DFT results

O₂ on Ge(100)-(2×1) bearing a SH–H pair on every dimer in the same-side (non-alternating) arrangement along the row, coverage 0.78 per nm², intact; r2SCAN+rVV10 (remark: at best metastable, as a reacted form is lower in r2SCAN+rVV10); shortest adsorbate-surface O(ads)···H(surf) contact (non-bonded): 2.78 angstrom; largest Δd(O-O) on adsorption: 0.001 angstrom
Co(CO)₃(NO)/Si(111):H, with each top-layer Si bonded to a single H, coverage 0.87 per nm², intact; r2SCAN+rVV10; shortest adsorbate-surface O(ads)···H(surf) contact (non-bonded): 2.73 angstrom